r2SCAN meta-GGA run on cubic K4CuPu3O12 (space group Im-3m) finished: calculated VBM–CBM gap = 0.00 eV